SiMe3(OMe) adsorbed on Si(111), with one H on each top Si atom, coverage 0.87 per nm², intact; r2SCAN+rVV10; shortest nonbonded H···H distance between adsorbate and surface: 2.33 Å; largest change in silicon-carbon bond length on adsorption: 0.010 Å